First-principles data

crystal; space group; system; functional; remark; substitutional energy [eV]
Ge7Si7C2; P1; In substituting for Si (site 2 of 7), 1 in 14; PET-OMat-S (machine-learned potential); -; 1.2
Sc3Ir2Ga3; #157; La_Sc, 1 out of 9; DFT-r2SCAN; -; 0.2
HfV2O7; #205; Lu_Hf, 1 out of 4; DFT-PBEsol; -; 2.6
SrAu2Ga; #194; Ag_Au, 1 out of 16; DFT-r2SCAN; -; 0.6
KGeH3; Pm; Sn substituting for Ge, 1 in 6; DFT-r2SCAN; -; 0.4
Cr4VTe8; #164; Se_Te (3-fold site), 1 out of 16; DFT-r2SCAN; -; -0.5
chalcopyrite ZnGeAs2; -; Bi_As, 1 out of 16; TM; doubtful: it includes the strain energy of another functional's geometry; 1.0
Sc4Pt3Ag; #166; W_Sc (8-fold site), 1 out of 16; DFT-r2SCAN; -; 3.5
Pd2Si; #225; Al_Si, 1 out of 8; DFT-PBEsol; -; -0.1
HgAt2; #137; In_Hg, 1 out of 8; rVV10; -; -0.3
ScZr5N6; #12; Hf_Zr (site 3 of 3), 1 out of 15; DFT-HSE06; -; 0.1
KHS; #63; P_S, 1 out of 8; DFT-HSE06; -; 2.7
ordered Cs0.5Rb1.5KAs; #156; Ba_Cs, 1 out of 4; DFT-PBEsol; -; -0.5
ordered GeS0.25Se0.75; #7; Sb_Se (site 2 of 3), 1 out of 12; PET-MAD-S 1.6 (machine-learned potential); doubtful: it includes the strain energy of another functional's geometry; 1.6
Pd2AgSn4; #166; Sb_Sn (10-fold site), 1 out of 16; r2SCAN+SOC; doubtful: it includes the strain energy of another functional's geometry; 0.2
Hf3Ru4Ge; #47; Si_Ge, 1 out of 4; PET-OMat-S (machine-learned potential); -; -0.5
ordered GaTe0.5S0.5; #8; Hg_Ga (site 1 of 6), 1 out of 18; PBEsol+D3; doubtful: it includes the strain energy of another functional's geometry; 1.3
PtPdTe3S; -; Ni_Pt in a sheet, 1 out of 4; r2SCAN+rVV10; -; 0.5
BaCuSn; P4/nmm; La substituting for Ba, 1 in 8; PET-MAD-S 1.6 (machine-learned potential); -; -0.7
Sr2MoO5; #12; Y_Sr (6-fold site), 1 out of 8; DFT-PBEsol; -; -0.9
Mn; #217; Cd_Mn (site 3 of 4), 1 out of 29; DFT-PBEsol; doubtful: the cells may be in different spin or electronic states, so their differences needn't come from the stated change; 3.3
Cd3Hg3S4Te2; #156; Bi_Te (site 1 of 2), 1 out of 6; PET-OMat-S+D3(BJ) (machine-learned potential); -; 1.2
Ga7P2As2Sb3; #8; Ge_Sb (site 1 of 3), 1 out of 9; PET-OMAD-S (machine-learned potential); -; 0.3
ordered Mg0.2Hg0.4Zn0.4Se; #119; Cd_Zn, 1 out of 10; DFT-r2SCAN; -; 0.1
TiCoGe; #157; Pd_Ge (next to 3 Co and 6 Ti), 1 out of 9; DFT-HSE06; doubtful: it includes the strain energy of another functional's geometry; 0.5
B2 PdCu; Pm-3m; Mo substituting for Cu, 1 in 16; r2SCAN+rVV10; -; 0.2
TaCl4; #12; Nb_Ta, 1 out of 12; r2SCAN+D3(BJ); -; 0.1
Cu2HgSnTe4; #121; Sc_Sn, 1 out of 4; DFT-PBEsol; -; -1.5
CuHg2GaTe4; #121; Ni_Cu, 1 out of 4; r2SCAN+rVV10; -; 0.5
ordered Mg0.375Zn0.625S0.625Se0.375; #6; Cu_Zn (site 4 of 5), 1 out of 10; MACE-MPA-0+D3(BJ) (machine-learned potential); -; 1.5
Ca2Bi2O7; #74; Sb_Bi (site 1 of 2), 1 out of 8; DFT (LDA); doubtful: it includes the strain energy of another functional's geometry; -2.2
Ni3Au3Te8; R-3m; Bi substituting for Au (6-fold site), 1 in 6; r2SCAN+SOC; doubtful: it includes the strain energy of another functional's geometry; 0.6